Calculated properties

## NaReF6 (Fm-3m)
DFT-r2SCAN results
D(E) averaged from about 0.2 eV below to about 0.2 eV above E_F: 0.962 states/eV per atom
degree of spin polarisation around E_F: 100 %
largest on-site spin moment: 1.149 Bohr magnetons

## ScAg8Zn2, (110)-oriented slab, around 8 Å in thickness, indices relative to the ordered structure's axes, outermost Ag exchanged for Cu
DFT-HSE06 results
D(E) averaged from about 0.2 eV below to about 0.2 eV above E_F: 0.363 states/eV per atom

## ZrNb3N4 (11-20) surface (P-6m2), 6.0 Å thick
DFT-r2SCAN results
D(E) averaged from about 0.2 eV below to about 0.2 eV above E_F: 0.612 states/eV per atom

## CoNiSi2 (P21), (001) surface, 4.4 Å film
vdW-DF2 results
D(E) averaged from about 0.2 eV below to about 0.2 eV above E_F: 0.517 states/eV per atom

## GdPtP, (11-20) film, about 10 Å thick
DFT-r2SCAN results
D(E) averaged from about 0.2 eV below to about 0.2 eV above E_F: 0.270 states/eV per atom
degree of spin polarisation around E_F: 10.79 %
largest on-site spin moment: 7.108 Bohr magnetons

## La4RuIr (100) surface (Cmmm), 18.8 Å thick
DFT-HSE06 results
D(E) averaged from about 0.2 eV below to about 0.2 eV above E_F: 0.440 states/eV per atom

## Ta6W5Ru (001) surface (Immm), 6.8 Å thick
N12 results
D(E) averaged from about 0.2 eV below to about 0.2 eV above E_F: 1.117 states/eV per atom

## NiCu2Al (100) surface (I-4m2), 3.6 Å thick
WC results
D(E) averaged from about 0.2 eV below to about 0.2 eV above E_F: 0.543 states/eV per atom

## SrCu2AsSb (100) surface (P4/nmm), 6.6 Å thick
r²SCAN+SOC results
D(E) averaged from about 0.2 eV below to about 0.2 eV above E_F: 0.441 states/eV per atom

## HfPdSi2 (Pmc21), (010) surface, 7.0 Å film
r²SCAN+rVV10+SOC results
D(E) averaged from about 0.2 eV below to about 0.2 eV above E_F: 0.664 states/eV per atom

## Au2CuSn3 (010) surface (Cmcm), 11.2 Å thick
DFT-HSE06 results
D(E) averaged from about 0.2 eV below to about 0.2 eV above E_F: 0.403 states/eV per atom

## NiCu2Zn3 (10-10) surface (P-3m1), 7.1 Å thick
DFT-HSE06 results
D(E) averaged from about 0.2 eV below to about 0.2 eV above E_F: 0.287 states/eV per atom

## CoCu4Al5 (100) surface (C2/m), 15.0 Å thick
DFT-PBEsol results
D(E) averaged from about 0.2 eV below to about 0.2 eV above E_F: 0.411 states/eV per atom

## PdAg5Sn2 (11-20) surface (P3m1), 4.6 Å thick
DFT (LDA) results
D(E) averaged from about 0.2 eV below to about 0.2 eV above E_F: 0.350 states/eV per atom

## Au4Cu3 (I4/mmm), (100) surface, 5.8 Å film
WC results
remark: doubtful
D(E) averaged from about 0.2 eV below to about 0.2 eV above E_F: 0.242 states/eV per atom

## Fe4Ni5 (100) surface (I4/mmm), 7.5 Å thick
DFT-PBEsol results
D(E) averaged from about 0.2 eV below to about 0.2 eV above E_F: 1.123 states/eV per atom
degree of spin polarisation around E_F: -67.94 %
largest on-site spin moment: 2.914 Bohr magnetons